First-principles data

formula, symmetry, case, theory, electron work function [eV]
(11-20) AuCu5Sn6 surface, R-3, 7.2 Å slab, hybrid DFT (HSE06), 4.27
Ti3Ir2NiIn2Al, Amm2, "(010) surface, 6.3 Å film", r²SCAN-L, 4.39